Simulation summary

1. Mg2VRh5B2 (1 0 0) surface (space group P4/mbm): DFT (PBEsol) surface energy 2.27 J m-2
2. Ba3CrS5 (space group P63/mcm), (10-11) surface: DFT (r2SCAN) (remark: perhaps lowered by a distortion) surface energy 0.51 J m-2
3. Pt3Se2 (0001) surface (space group R32): DFT (r2SCAN) (remark: perhaps lowered by a distortion) surface energy 0.62 J m-2
4. Sc2TiN3 (space group C2/m), (131) surface: DFT (r2SCAN) surface energy 1.39 J m-2
5. Na4PbBi3 (1 1 1) surface (space group Pmma): r²SCAN+rVV10 (remark: perhaps lowered by a distortion) surface energy 0.44 J m-2
6. CaPd4P2 (2 2 1) surface (space group P42/mnm): DFT (r2SCAN) surface energy 1.13 J m-2
7. CaTa2O6 (space group Pbcn), (110) surface: DFT (r2SCAN) surface energy 1.11 J m-2
8. DyAl2Ge2 (10-12) surface (space group P-3m1): DFT (r2SCAN) surface energy 0.73 J m-2
9. SmAg2Zn3 (0001) surface (space group P6/mmm): DFT (r2SCAN) surface energy 1.27 J m-2
10. HgZn3Te4 (space group I-42m), (102) surface: DFT (r2SCAN) surface energy 0.27 J m-2
11. AgCu2NbSe4 (0 0 1) surface (space group P-42m): DFT (r2SCAN) surface energy 0.38 J m-2
12. Sm3CuGeS7 (0001) surface (space group P63): DFT (r2SCAN) (remark: may be polar) surface energy 0.81 J m-2